Computed values

[hybrid DFT (HSE06)] monoclinic Al2S2Se2Zn in P2 (remark: doubtful: it includes the strain energy of another functional's geometry): E_mix (ref. ZnAl2Se4 and ZnAl2S4, both P-42m) = 5.134 meV per atom